With r2SCAN on HSE06 geometries, we obtain for a defect pair of Mg replacing Si and Al replacing Si in 4H-SiC (4H polytype, charge 0, spin 3/2, on the hexagonal site of Si and the quasi-cubic site of Si, about Cs symmetry, nucleus: Si with 4 C at 1.85 to 1.89 Å, 3.84 Å from the atom with the most spin, mean of 4 alike) (remark: the isotropic part lacks core polarization) an isotropic ²⁹Si hyperfine coupling a of 8.94 MHz and an axial ²⁹Si hyperfine coupling b (A∥ = a + 2b) of -0.40 MHz.